Calculations on Ga3Cu8Ca3 [C2/m] with DFT (r2SCAN) yield an absorption cross section per unit volume of a small sphere in water from 400 to 700 nm of 23 μm²/μm³ and an absorption cross section per unit volume of a small sphere in water from 700 to 1350 nm of 4.0 μm²/μm³. Calculations on AuPdCa2 [P4/mmm] with DFT (r2SCAN) yield an absorption cross section per unit volume of a small sphere in water from 400 to 700 nm of 39 μm²/μm³ and an absorption cross section per unit volume of a small sphere in water from 700 to 1350 nm of 3.9 μm²/μm³. Calculations on Ga12Pd6Ba [R-3m] with DFT (r2SCAN) yield an absorption cross section per unit volume of a small sphere in water from 400 to 700 nm of 12 μm²/μm³ and an absorption cross section per unit volume of a small sphere in water from 700 to 1350 nm of 3.7 μm²/μm³. With DFT (r2SCAN), we obtain for SnInIr [F-43m] an absorption cross section per unit volume of a small sphere in water from 400 to 700 nm of 23 μm²/μm³ and an absorption cross section per unit volume of a small sphere in water from 700 to 1350 nm of 6.0 μm²/μm³. With DFT (r2SCAN), we obtain for Hf4GeP [P4/mcc] an absorption cross section per unit volume of a small sphere in water from 400 to 700 nm of 14 μm²/μm³ and an absorption cross section per unit volume of a small sphere in water from 700 to 1350 nm of 4.6 μm²/μm³. Calculations on Cu3ScLa2Ge4 [P-4m2] with DFT (r2SCAN) yield an absorption cross section per unit volume of a small sphere in water from 400 to 700 nm of 14 μm²/μm³ and an absorption cross section per unit volume of a small sphere in water from 700 to 1350 nm of 5.3 μm²/μm³. With DFT (r2SCAN), we obtain for AuPd4Sr2As3 [P-4m2] an absorption cross section per unit volume of a small sphere in water from 400 to 700 nm of 27 μm²/μm³ and an absorption cross section per unit volume of a small sphere in water from 700 to 1350 nm of 8.8 μm²/μm³. Calculations on ZnAuTa4C2 [P-6m2] with DFT (r2SCAN) yield an absorption cross section per unit volume of a small sphere in water from 400 to 700 nm of 13 μm²/μm³ and an absorption cross section per unit volume of a small sphere in water from 700 to 1350 nm of 5.0 μm²/μm³. With DFT (r2SCAN), we obtain for Sn3InNi4Sr2 [P-4m2] an absorption cross section per unit volume of a small sphere in water from 400 to 700 nm of 29 μm²/μm³ and an absorption cross section per unit volume of a small sphere in water from 700 to 1350 nm of 6.4 μm²/μm³. With DFT (r2SCAN), we obtain for Al2ZnAg [C2/m] an absorption cross section per unit volume of a small sphere in water from 400 to 700 nm of 8.3 μm²/μm³ and an absorption cross section per unit volume of a small sphere in water from 700 to 1350 nm of 1.8 μm²/μm³. With DFT (r2SCAN), we obtain for VCuSb [I4/mmm] an absorption cross section per unit volume of a small sphere in water from 400 to 700 nm of 12 μm²/μm³ and an absorption cross section per unit volume of a small sphere in water from 700 to 1350 nm of 6.2 μm²/μm³. Calculations on MgScSe2 [P-3m1] with DFT (r2SCAN) yield an absorption cross section per unit volume of a small sphere in water from 400 to 700 nm of 5.8 μm²/μm³ and an absorption cross section per unit volume of a small sphere in water from 700 to 1350 nm of 28 μm²/μm³. With DFT (r2SCAN), we obtain for InCu2Si [P21/m] an absorption cross section per unit volume of a small sphere in water from 400 to 700 nm of 11 μm²/μm³ and an absorption cross section per unit volume of a small sphere in water from 700 to 1350 nm of 3.6 μm²/μm³. With DFT (r2SCAN), we obtain for Au2MnIn [Fm-3m] an absorption cross section per unit volume of a small sphere in water from 400 to 700 nm of 21 μm²/μm³ and an absorption cross section per unit volume of a small sphere in water from 700 to 1350 nm of 3.7 μm²/μm³. Calculations on Ag4MgY3 [P4/mmm] with DFT (r2SCAN) yield an absorption cross section per unit volume of a small sphere in water from 400 to 700 nm of 32 μm²/μm³ and an absorption cross section per unit volume of a small sphere in water from 700 to 1350 nm of 5.9 μm²/μm³. Calculations on Zn16Sc2Si [R3m] with DFT (r2SCAN) yield an absorption cross section per unit volume of a small sphere in water from 400 to 700 nm of 8.2 μm²/μm³ and an absorption cross section per unit volume of a small sphere in water from 700 to 1350 nm of 4.1 μm²/μm³. Calculations on Sn4SbSe3 [I4/mmm] with r2SCAN+rVV10 yield an absorption cross section per unit volume of a small sphere in water from 400 to 700 nm of 9.7 μm²/μm³ and an absorption cross section per unit volume of a small sphere in water from 700 to 1350 nm of 3.1 μm²/μm³. Calculations on Pd6Ca2Sb [C2/m] with DFT (r2SCAN) yield an absorption cross section per unit volume of a small sphere in water from 400 to 700 nm of 22 μm²/μm³ and an absorption cross section per unit volume of a small sphere in water from 700 to 1350 nm of 5.8 μm²/μm³. Calculations on ZnPtHf2 [P4/mmm] with DFT (r2SCAN) yield an absorption cross section per unit volume of a small sphere in water from 400 to 700 nm of 18 μm²/μm³ and an absorption cross section per unit volume of a small sphere in water from 700 to 1350 nm of 5.4 μm²/μm³. Calculations on ZnPt15Mg4 [P4/mmm] with DFT (r2SCAN) yield an absorption cross section per unit volume of a small sphere in water from 400 to 700 nm of 14 μm²/μm³ and an absorption cross section per unit volume of a small sphere in water from 700 to 1350 nm of 3.8 μm²/μm³. With DFT (r2SCAN), we obtain for Sr2Na [I4/mmm] an absorption cross section per unit volume of a small sphere in water from 400 to 700 nm of 97 μm²/μm³ and an absorption cross section per unit volume of a small sphere in water from 700 to 1350 nm of 5.3 μm²/μm³. Calculations on In3TeSe3 [R-3] with r2SCAN+rVV10 yield an absorption cross section per unit volume of a small sphere in water from 400 to 700 nm of 10 μm²/μm³ and an absorption cross section per unit volume of a small sphere in water from 700 to 1350 nm of 8.2 μm²/μm³. Calculations on Sc2MgS3 [P-3m1] with DFT (r2SCAN) yield an absorption cross section per unit volume of a small sphere in water from 400 to 700 nm of 30 μm²/μm³ and an absorption cross section per unit volume of a small sphere in water from 700 to 1350 nm of 14 μm²/μm³. Calculations on CuZrHf [Cmcm] with DFT (r2SCAN) yield an absorption cross section per unit volume of a small sphere in water from 400 to 700 nm of 13 μm²/μm³ and an absorption cross section per unit volume of a small sphere in water from 700 to 1350 nm of 4.8 μm²/μm³. Calculations on Ir3Zn7 [C2/m] with DFT (r2SCAN) yield an absorption cross section per unit volume of a small sphere in water from 400 to 700 nm of 19 μm²/μm³ and an absorption cross section per unit volume of a small sphere in water from 700 to 1350 nm of 5.5 μm²/μm³. Calculations on Ag2BaGeTe4 [I222] with r2SCAN+rVV10 yield an absorption cross section per unit volume of a small sphere in water from 400 to 700 nm of 8.0 μm²/μm³ and an absorption cross section per unit volume of a small sphere in water from 700 to 1350 nm of 0.95 μm²/μm³. Calculations on Sn5TeS4 [C2/m] with r2SCAN+rVV10 yield an absorption cross section per unit volume of a small sphere in water from 400 to 700 nm of 8.8 μm²/μm³ and an absorption cross section per unit volume of a small sphere in water from 700 to 1350 nm of 2.1 μm²/μm³. Calculations on Pt8AuB5 [C2/m] with DFT (r2SCAN) yield an absorption cross section per unit volume of a small sphere in water from 400 to 700 nm of 14 μm²/μm³ and an absorption cross section per unit volume of a small sphere in water from 700 to 1350 nm of 5.3 μm²/μm³. With r2SCAN+rVV10, we obtain for Sb2AsP [Pm] an absorption cross section per unit volume of a small sphere in water from 400 to 700 nm of 7.8 μm²/μm³ and an absorption cross section per unit volume of a small sphere in water from 700 to 1350 nm of 2.5 μm²/μm³. Calculations on CoMn5 [P4/mmm] with DFT (r2SCAN) yield an absorption cross section per unit volume of a small sphere in water from 400 to 700 nm of 14 μm²/μm³ and an absorption cross section per unit volume of a small sphere in water from 700 to 1350 nm of 7.3 μm²/μm³. With DFT (r2SCAN), we obtain for Al16Ir7Mg6 [Fm-3m] an absorption cross section per unit volume of a small sphere in water from 400 to 700 nm of 21 μm²/μm³ and an absorption cross section per unit volume of a small sphere in water from 700 to 1350 nm of 5.4 μm²/μm³. With r2SCAN+rVV10, we obtain for Bi2RhCa2 [C2/m] an absorption cross section per unit volume of a small sphere in water from 400 to 700 nm of 17 μm²/μm³ and an absorption cross section per unit volume of a small sphere in water from 700 to 1350 nm of 9.4 μm²/μm³.